First-principles data

At the HSE06 level, Ag3NbTe4 (silver niobium telluride) (P-43m) shows a calculated lowest direct bandgap of 2.02 eV and a calculated fundamental gap including spin–orbit effects of 1.52 eV. At the HSE06 level, Cd2Ga2Se5 (cadmium gallium selenide) (P21) shows a calculated lowest direct bandgap of 2.21 eV and a calculated fundamental gap including spin–orbit effects of 2.08 eV. At the r2SCAN level, intermetallic Mn3Fe3Ga2 (113) (P-4m2) shows a work function φ of 4.44 eV. At the r2SCAN+rVV10 level, As2S2Te (201) (C2/m) shows an IP of 5.56 eV. At the r2SCAN level, NdTiGe (P4/nmm) (remark: 4f moments left out; the magnetic order is undecided) shows a magnetic moment of 0.55 μ_B/atom. At the r2SCAN level, LiMnIrH6 (Cm) shows a maximum local magnetic moment of 4.01 Bohr magnetons, a μ_0M_s of 0.00 T and a FM stabilisation energy against the most favourable competing order of -34.7 meV per magnetic atom. According to r2SCAN, the (110) surface of zinc-blende GeSi (F-43m) has a γ_surf of 1.44 J/m². At the r2SCAN+U+rVV10 level, CrVO4-type VPO4 (Cmcm) shows a shear modulus G of 70 GPa and an E of 177 GPa. According to r2SCAN+rVV10, Zn3MnS4 (zinc manganese sulfide) (I-42m) has an E_form of -0.99 eV per atom. At the r2SCAN level, intermetallic Y4Ni2Zn3 (Cmmm) shows a shear modulus G of 37 GPa and an E of 95 GPa. According to r2SCAN+U, LiFe2F6 (lithium iron fluoride) (P42nm) has a magnetic moment of 0.00 μ_B/atom. According to r2SCAN, Ti2AlB6 (titanium aluminum boride) (P6/mmm) has a shear modulus G of 191 GPa and an E of 451 GPa. According to r2SCAN+rVV10, Ga2PSb (I-42d) has an E_form of -0.33 eV per atom. At the PBEsol+DMFT at 600 K level, pyrochlore O7V2Y2 shows a fractional character of one magnetic ion type at the poorer band-gap edge from DMFT of 84 %. At the HSE06 level, PS4Sc (P-1) shows a calculated lowest direct bandgap of 2.89 eV. According to HSE06, CoC6H2O4N2·4H2O (C2/c) has a calculated lowest direct bandgap of 3.45 eV.